According to transition-state theory on PBEsol, a single Mn adatom on Ir(110) (remark: the same calculation in r2SCAN+rVV10 missed its lab check on barriers) has a hopping rate per path in the easiest direction at 25 °C of 2700 s⁻¹, a hopping rate per path in the easiest direction at 100 °C of 170000 s⁻¹, a hopping rate per path in the easiest direction at 250 °C of 2e+07 s⁻¹ and a hopping rate per path in the easiest direction at 400 °C of 2.8e+08 s⁻¹.